{"formula": "TiN", "sg": "Fm-3m", "case": "dissolved Os, rich limits set by the pure elements or spontaneous vacancies, ignoring other compounds", "xc": "RPBE on r2SCAN geometries", "remark": "not checked against measurements", "activation energy for interstitial diffusion at equilibrium under Ti-rich conditions, referenced to the most stable site [eV]": 6.50, "activation energy for interstitial diffusion at equilibrium under N-rich conditions, referenced to the most stable site [eV]": 8.26}
{"formula": "bare tetragonal SrTiO3(001), SrO-ended", "case": "ordered monolayer of the alcohol C8H18O (R-OH → RO* + H*, R = octyl, H* on a surface anion)", "xc": "rev-vdW-DF2", "remark": "not checked against measurements; a small difference, which magnifies errors", "energy change per molecule added on taking the packing density from 3.30 to 4.95 per nm² (negative if energy is released) [eV]": -1.7}
{"formula": "clean InN(10-10)", "case": "reaction Al(CH3)3(g) → Al(CH3)2* + CH3* (dissociative adsorption; Al(CH3)2 goes to the N atom and CH3 to the In atom) at two top atoms that face each other across a trough (bare In and bare N), 1.61 nm² cell", "xc": "r2SCAN+rVV10", "remark": "not checked against measurements", "E_ads before reaction (negative = bound) [eV]": -2.54, "ΔE_rxn from the separated reactants to the product [eV]": -2.54}
{"formula": "CoH(PF3)4* + H* -> Co(PF3)4* + H2* on Co/Si-terminated CoSi(100), H precoverage 10.2 per nm²", "case": "1.56 nm² cell", "xc": "r2SCAN+rVV10//rev-vdW-DF2", "remark": "the same calculation in rev-vdW-DF2 missed its lab check on clean surfaces' barriers; the slab's lower magnetic state isn't used", "energy barrier measured from the isolated adsorbed reactants [eV]": 0.67}
{"formula": "zincblende GaAs", "case": "Rh_i, net spin 1 μB at charge 0 and 0 μB at charge -1", "xc": "hybrid DFT (HSE06)", "remark": "other motions may carry the capture; one vibration describes it poorly; such barriers missed their lab check, and real ones can be far lower", "ΔE_b for h⁺ capture (Marcus), initial charge state -1 [eV]": 0.21}
{"formula": "c-BN", "case": "B_N, net spin 1 μB at charge +1 and 2 μB at charge 0", "xc": "HISS + one-dimensional multiphonon theory with HSE06 coupling", "remark": "the spin is unsure; a lower electronic state was found; from an extrapolated curve; other routes probably dominate; such values missed their lab check badly, and real capture can be far faster", "direct MPE electron capture cross section at 300 K (initial charge +1) [cm²]": 1.8e-24}
{"formula": "amorphous gallium-zinc oxide (1:5 Ga:Zn)", "case": "O atom (neighbours Zn at 1.91 Å (which has 4 O), Zn at 1.97 Å (4 O), Zn at 1.99 Å (4 O), Zn at 2.05 Å (5 O)), defect-free, quenched sample 1, 1 eV broadening, energy scale calibrated to ZnO's measured peak", "xc": "r2SCAN with half a core hole", "remark": "not checked against measurements; a learned potential made the glass", "peak absorption cross section at the oxygen K edge (1st peak out of 2) [Mb]": 0.84, "O K-edge XAS peak cross-section (peak 2 of 2) [Mb]": 1.34}
{"formula": "amorphous indium-zinc oxide (2:1 In:Zn)", "case": "In atom (bonded to 6 O; 3.74 Å from the defect) at two interstitial H from a split H2 (charge 0; as one H on metal and a hydroxyl; the metals nearest to either H are Zn at 1.6 Å, Zn at 2.4 Å, In at 2.5 Å, Zn at 2.6 Å and In at 2.7 Å)", "xc": "LAK on r2SCAN geometries", "remark": "such values missed their lab check, which had only other elements; a learned potential made the glass", "C_Q(¹¹⁵In) [MHz]": 147}
{"formula": "CHCC on η2-CuAl(001), Al/Cu termination, axes chosen so that b < c < a", "xc": "optB88-vdW//rev-vdW-DF2", "remark": "the same calculation in rev-vdW-DF2 missed its lab check", "formation energy referenced to gas-phase CH4 and H2 [eV]": 4.71}
{"formula": "adsorbate-free RuAl(110)", "case": "ordered monolayer of the thiol C12H26S (R-SH → RS* + ½ H2, R = dodecyl)", "xc": "optB88-vdW on rev-vdW-DF2 geometries", "remark": "not checked against measurements; r2SCAN+rVV10's magnetism here may be an artefact; a small difference, which magnifies errors", "energy change per molecule added on taking the packing density from 3.19 to 3.99 per nm² (negative if energy is released) [eV]": -4.2, "energy change per molecule added on taking the packing density from 3.99 to 5.32 per nm² (negative if energy is released) [eV]": -2.8}
{"formula": "stibnite Sb2S3", "sg": "Pnma", "case": "Si_Sb, on the 4c site with 5 S neighbours at a mean 2.70 Å", "xc": "hybrid DFT (HSE06)", "remark": "not checked against measurements", "maximum stable charge state, q_max [e]": 1, "lowest thermodynamically stable charge state [e]": -1}
{"formula": "Cl elimination from adsorbed SiH3Cl to adsorbed SiH3 on Si-terminated CoSi2(111) already carrying 9.9 Cl/nm²", "case": "1.12 nm² cell", "xc": "harmonic transition-state theory on r2SCAN+rVV10//rev-vdW-DF2", "remark": "the same calculation in rev-vdW-DF2 missed its lab check on clean surfaces' barriers; the layer has a lower arrangement that the search missed; the saddle has no imaginary mode on a rigid slab; the layer rearranges into a higher form than its reference, and a lower one may exist; may include a further rebuilding of the surface; DFT didn't follow the whole path", "decadic logarithm of the reactive sticking coefficient at 300 °C in the absence of blocking by the layer": -32.4}
{"formula": "amorphous Ga-Zn oxide (Ga:Zn = 2:1)", "case": "Ga atom (with a share of the trapped electrons; neighbours O at 1.83, 1.97 and 2.00 Å; nearest metal Ga at 2.46 Å; 2.41 Å from the defect) at interstitial H (charge -1; as a hydroxyl; nearest metals Zn at 2.4 Å, Ga at 2.4 Å, Ga at 2.4 Å, Zn at 2.5 Å and Ga at 2.6 Å)", "xc": "HSE06 on r2SCAN geometries", "remark": "such values missed their lab check; a learned potential made the glass; metals trap two of the electrons; includes a lasting rearrangement of the glass", "⁷¹Ga quadrupole coupling constant (C_Q) [MHz]": -33.2, "quadrupolar asymmetry": 0.67}
{"formula": "reduced-density amorphous InGaZnO4 (ρ = 5.24 g cm⁻³)", "case": "O atom (neighbours Ga at 1.84 Å (which has 3 O), Ga at 1.85 Å (4 O), Zn at 2.13 Å (4 O); 3.4 Å from the defect) at an O vacancy holding one H (charge 0; as H on metal; the missing O was bonded to 2 Ga and 1 Zn; nearest metals Zn at 1.6 Å, Ga at 1.9 Å, Ga at 2.7 Å, Zn at 2.8 Å and Zn at 3.6 Å)", "xc": "LAK on r2SCAN geometries", "remark": "a learned potential made the glass; this form is never the stable one in HSE06", "s-projected atomic spin population (PAW sphere) [electrons]": 0.005, "p-electron spin moment of the atom within its PAW sphere [electrons]": 0.061}
{"formula": "wurtzite GaN", "sg": "P63mc", "case": "Mg on Ga's site next to Mn on Ga's site, charge 0, spin 3/2, about Cs symmetry, nucleus: Ga with 4 N at 1.93 to 2.01 Å, 3.18 Å from the atom with the most spin", "xc": "DD-PBE0 on HSE06 geometries", "remark": "the isotropic part lacks core polarization", "⁶⁹Ga isotropic hyperfine coupling [MHz]": 17.1, "dipolar hyperfine coupling T(⁶⁹Ga) (A∥ = A_iso + 2T) [MHz]": 0.94}
{"formula": "O/Mo(110) (2×1), 0.5 ML in threefold hollow sites", "case": "band of the antisymmetric Mo-N stretch of NH2 bonded to two Mo (one mode per cell) at the reacting site after the step NH3 → NH2* + H* (NH3 dissociates at a bond to H), 1.1 nm² cell", "xc": "rev-vdW-DF2", "remark": "not checked against measurements; the product may have lower forms", "IR intensity per cell with the field normal to the surface [km/mol]": 0.0}
{"formula": "gas-phase ligand-exchange reaction HfHCl3 + BH3 → HfH2Cl2 + BH2Cl", "xc": "ωB97X-D3(BJ)", "d(Hf-Cl) for the reacting bond of reactant 1 [angstrom]": 2.32, "Mayer bond index for the Hf-Cl bond that reacts in the first reactant": 1.16, "Hirshfeld charge q_Hf in reactant 1 [e]": 0.66, "bond distance d(B–H) (reactant 2, reacting bond) [angstrom]": 1.20, "MBO of the reacting B–H bond in reactant 2": 0.98, "q_Hirshfeld(B) in reactant 2 [e]": 0.18}
{"formula": "aqueous cleavage of the Zn-O bond of Zn(OH)(H2O)2-OSn(OH)3 (a cluster model of an oxide of In, Ga, Zn or Sn, such as IGZO or ITO) by F⁻", "case": "3 further explicit waters, etchant at 1 mol/L, a path on which the metal first binds the new group", "xc": "LC-ωPBE-D3(BJ)/SMD//B3LYP-D4", "remark": "this method missed its lab check; includes the metal's uptake of water; the metal may hold too few waters; forms with a further bridge, which can be much lower, were left out", "ΔG_RC relative to isolated reactants (T = 25 °C) [kJ/mol]": -76.9, "ΔG of TS1 for Zn-F bond formation at 25 °C with respect to the separate reactants [kJ/mol]": -59.3}
{"formula": "SiO2(101) (α-cristobalite, single SiOH: 4.9 nm⁻²)", "case": "C atom (in C2H6ClO3Si; bonded to 3 H and O) of the adsorbed product of the step O-SiMe2Cl* + O3 → O-SiMeCl(OOOMe)* (earlier: SiMe2Cl2 binds at O-H and loses Cl as HCl), coverage 0.61 per nm²", "xc": "HSE06 ΔSCF on r2SCAN+rVV10 geometries", "remark": "its lab check passed, but had no case like this; the product may have lower forms", "E_B(C 1s) (adsorbate-free surface E_vac = 0, calibrated to one experimental line) [eV]": 292.35}
{"formula": "cristobalite-like GeSe2", "sg": "I-42d", "case": "N_i", "xc": "r2SCAN+rVV10", "shortest N–Se bond length, q = +1 [angstrom]": 1.81, "shortest N–Se bond length, q = 0 [angstrom]": 1.81, "shortest N–Ge bond length, q = -1 [angstrom]": 1.89}
{"formula": "Al3Sc", "sg": "Pm-3m", "case": "Re_Al", "xc": "DFT (r2SCAN)", "remark": "not checked against measurements", "Re impurity formation energy, referenced to bulk Re and bulk Al [eV]": 0.46}
{"formula": "NH2/NH-terminated a-Si3N4 (4.3 NH2 nm⁻², 4.3 NH nm⁻²)", "case": "etch step (*N)2(*NH)Si(NH2) + HF(g) + H2O(g) → (*N)2(*NH)SiF + H2O(g) + NH3(g) (HF replacing NH2, with H2O as the proton's relay), at the Si that starts bonded to N at 1.71, N at 1.71, N at 1.81 and N at 1.85 Å, whose 1.71 Å bond breaks, 1.16 nm² cell", "xc": "RPBE//r2SCAN+rVV10", "remark": "r2SCAN+rVV10 missed its lab check on barriers; a higher saddle may lie on the way; its edge-sharing tetrahedra may be unusually reactive; one patch of a glass that a learned potential made; one site of one small amorphous model; the saddle covers only part of the step; the surface is metastable, as it has a lower form", "reaction barrier measured from the adsorbed initial state [eV]": 1.40, "E_TS (relative to separated reactants) [eV]": 0.38, "transition-state energy relative to the adsorbed products [eV]": 1.82}
{"formula": "aminated (001) surface of monoclinic HfO2 with 3.8 bridging NH2 and 3.8 bridging OH groups per nm²", "case": "Cl atom (bonded to Hf; one of 2 alike) of intact adsorbed HfCl4, coverage 0.95 per nm²", "xc": "r2SCAN+rVV10", "remark": "the surface is metastable, as it has a lower form", "interatomic distance between bonded Cl and Hf atoms [angstrom]": 2.36, "Δz above the uppermost heavy atom of the adsorbate-free surface [angstrom]": 3.2}
{"formula": "acetic acid-induced Al–N scission in Al(OH)2(H2O)-NHAl(OH)2(H2O) (a cluster mimicking AlN) in aqueous medium", "case": "3 further explicit waters, etchant at 1 mol/L, a path on which the metal first binds the new group", "xc": "ωB97M-V/C-PCM//B3LYP-D4", "remark": "this method missed its lab check; rough, as its top isn't a saddle; the metal has fewer neighbors than in many solids, so may react far more easily than its film; the metal may hold too few waters; ωB97M-V's barriers on metals are below measured ones; forms with a further bridge, which can be much lower, were left out", "log10 of the per-bond transition state theory rate in s⁻¹ at 25 °C in 1 M etchant": 3.7}
{"formula": "reaction CoCp(CO)2(g) + 4 O3(g) → Co(s) + 7 CO2(g) + 5/2 H2(g)", "xc": "ωB97M(2) with measured sublimation enthalpies", "remark": "the same calculation in ωB97M-V missed its lab check", "ΔH_rxn(298 K) [eV]": -31.70}
{"formula": "threefold-coordinated Ga with a dangling bond, bonded to two As and one O, near the interface of Al2O3 on the cation-terminated In0.5Ga0.5As(001) surface", "case": "0.5 Å into the In0.5Ga0.5As from interface 2, the lower cation-terminated (001) face of In0.5Ga0.5As against Al2O3, total charge 0, reaction: Ga-Cl + H2O → Ga-OH + HCl", "xc": "hybrid DFT (HSE06)", "remark": "one path at one site in one model; not checked against measurements", "ΔE_IS relative to a lone neutral passivated DB and H2O gas [eV]": 0.57, "transition-state energy relative to the isolated neutral passivated site and gas-phase H2O [eV]": 2.27, "E_final − [E(isolated neutral passivated site) + E(H2O, gas)] [eV]": 2.17}
{"formula": "aqueous [Co(C6H5N3)2(H2O)4]²⁺", "case": "octahedral, quartet, ligand bound by 2 ring N, protonated at ring N ×2; ligand, in any protonation state: benzotriazole", "xc": "ωB97M-V/SMD//B3LYP-D4 with no outer waters", "Co partial atomic charge (IAO) [e]": 1.41, "mean intrinsic atomic orbital charge per benzotriazole ligand [e]": 0.13, "average net charge per water ligand from IAO population analysis [e]": 0.09, "IAO charge on the most positive H [e]": 0.435, "N_α − N_β on Co": 2.78}
{"formula": "amorphous indium-gallium oxide (1:2 In:Ga)", "case": "O atom (bonded to 1 In and 2 Ga; 3.41 Å from the defect) at an O vacancy holding one H (charge +1; as H on metal; the missing O was bonded to 2 In and 1 Ga; nearest metals Ga at 1.9 Å, In at 2.7 Å, Ga at 3.0 Å, Ga at 3.2 Å and In at 3.2 Å)", "xc": "DFT (r2SCAN)", "remark": "not checked against measurements; a learned potential made the glass; without the cell's charged background, about 0.2 eV higher per unit of positive charge; with the core hole its sign may differ", "ΔE_B(O 1s, initial state) with respect to the pristine-film O average [eV]": -0.12, "initial-state oxygen 1s core-electron binding energy minus that of the same atom without the defect [eV]": -0.01}
{"formula": "the reaction Zn(C2H5)2(g) + 1/2 [NiCl2]2(g) → Ni(s) + ZnCl2(g) + C2H4(g) + C2H6(g)", "xc": "rev-vdW-DF2", "remark": "this method missed its lab check, putting depositions too far uphill", "electronic reaction energy ΔE_r [eV]": -2.36, "reaction free energy at 200 °C with each gas at 1 bar [eV]": -3.12, "reaction free energy at 300 °C with each gas at 1 bar [eV]": -3.27, "reaction free energy at 400 °C with each gas at 1 bar [eV]": -3.41}
{"formula": "NbSi2", "sg": "P6222", "case": "dissolved Pt, rich limits set by the pure elements or spontaneous vacancies, ignoring other compounds", "xc": "optB86b-vdW on r2SCAN geometries", "remark": "not checked against measurements", "activation energy for interstitial diffusion at equilibrium under Nb-rich conditions, referenced to the most stable site [eV]": 3.79, "activation energy for interstitial diffusion at equilibrium under Si-rich conditions, referenced to the most stable site [eV]": 3.67}
{"formula": "Hf_Si in the vicinity of the HfO2/Si(001) interface", "case": "1.3 Å into the Si from interface 2, the lower (001) face of Si against HfO2, at a site bonded to 4 Si", "xc": "HISS", "remark": "one site in one model; a metastable level in HSE06; includes a wider rearrangement of the stack", "E(-1/-2) − E_V, with E_V of Si [eV]": 1.33}
{"formula": "bilayer of GaSe-type Ga2SSe (Se-Ga-Ga-S from the bottom) on GaSe with its upper layer shifted 5/6 of the cell's long diagonal from AbbA AccA stacking", "case": "sites lettered from the bottom, anions in capitals, strained to a common lattice, AbbA BaaB is at 1/3", "xc": "r2SCAN+rVV10", "remark": "not checked against measurements", "energy vs. the AbbA BaaB stacking [meV per unit cell]": 40.84, "vertical separation between the closest atomic planes of neighboring layers [angstrom]": 3.687, "out-of-plane potential difference (top minus bottom, in vacuum) [mV]": -221.2}